Computed values

β-Si3N4(0001) with 6.0 NH2 and 6.0 NH per nm², etch step (*N)2(*NH)SiF + H2O(g) → (*N)2SiF(OH)···*NH2 (H2O adding across the Si-N back bond (to *NH); biaxially strained by +4%), 1.62 nm² cell; r²SCAN+rVV10; vacuum-aligned HOMO level of the starting slab: -4.52 eV; slab LUMO energy vs. vacuum before the reaction step: -0.54 eV; transition-state shift in the cell's outward dipole moment, referenced to the surface before the step: -0.06 e Å
methylated a-SiO2 slab modeling SiOCH, bearing 2.8 Si-CH3 groups and 1.4 OH groups per nm², full inhibitor layer of 1,3-diisopropylimidazol-2-ylidene (bound by IiPr + H* → C9H17N2*), 1.45 nm² cell, 0.7 molecules per nm²; r²SCAN+rVV10 (remark: one more molecule would fit; one patch of a glass that a learned potential made; the slab may have a lower form); energy of the highest occupied electronic state of the slab with respect to the vacuum level: -5.28 eV; slab CBM vs. vacuum: -0.88 eV
H-covered Si(111) with one adatom bound to each topmost Si, etch step (*Si)GeHF2 + HF(g) + H2O(g) → *SiH + GeHF3(g) + H2O(g) (HF breaking the last Ge-Si back bond, with H2O as the proton's relay), 1.15 nm² cell; r²SCAN+rVV10 (remark: its k-points omit Γ, so the gap may be too wide); vacuum-aligned HOMO level of the starting slab: -5.51 eV; slab LUMO energy vs. vacuum before the reaction step: -4.08 eV; position of the slab's highest occupied electronic level after the step and loss of any gaseous product (vacuum level set to zero): -5.05 eV